r²SCAN+rVV10 gives Ca1 In4 S8 Sn1 (R3m) a mean on site force constant (Ca) of 109 N/m, a mean on site force constant (In) of 106 N/m, a mean on site force constant (Sn) of 96 N/m and a mean on site force constant (S) of 97 N/m.